Computed values

crystal  case  theory  remark  ⟨φ⟩_2 − ⟨φ⟩_1 (layer averages of the electrostatic potential at the atoms, numbered from the lowest layer) [mV]  interlayer charge transfer (electrons moving from layer 1 up to layer 2) [×10¹² cm⁻²]  ⟨φ⟩_3 − ⟨φ⟩_2 (layer averages of the electrostatic potential at the atoms, numbered from the lowest layer) [mV]  interlayer charge transfer (electrons moving from layer 2 up to layer 3) [×10¹² cm⁻²]  ⟨φ⟩_4 − ⟨φ⟩_3 (layer averages of the electrostatic potential at the atoms, numbered from the lowest layer) [mV]  interlayer charge transfer (electrons moving from layer 3 up to layer 4) [×10¹² cm⁻²]
a 6-layer stack of BN in Ab Bc Ca Ab Ca Bc stacking  sites lettered from the bottom, anions in capitals  r²SCAN+rVV10  not checked against measurements  143.2  -3.27  126.7  -3.22  121.0  -3.26